PBEsol run on LaCr4Al8 (space group C2/m), Si substituting for Al (14-fold site), 1 in 16 finished: average DOS within approximately ±0.4 eV of the Fermi level = 0.789 states/eV per atom, spin polarisation of the electronic states near the Fermi level = -4.33 %
r2SCAN run on VNi14Ge (space group P4/mmm), neutral Ni vacancy defect (Va_{Ni}) (site 3 of 5), supercell size: 32 atoms (remark: doubtful: the average over energy may be far from the value at the Fermi level itself, and can even change the other way) finished: average DOS within approximately ±0.4 eV of the Fermi level = 1.003 states/eV per atom
vdW-DF3-opt2 run on TaMo4CN4 (space group P3m1), neutral Ta on the Mo site (Ta_{Mo}) (site 1 of 4), supercell size: 40 atoms finished: average DOS within approximately ±0.4 eV of the Fermi level = 0.386 states/eV per atom
PBEsol run on VMoO5 (space group P4/n), La incorporated on the Mo sublattice (La_{Mo}), 1 in every 4 substituted finished: average DOS within approximately ±0.4 eV of the Fermi level = 0.171 states/eV per atom, total spin magnetic moment of the cell = 0.000 μ_B, maximum local spin moment = 0.000 μ_B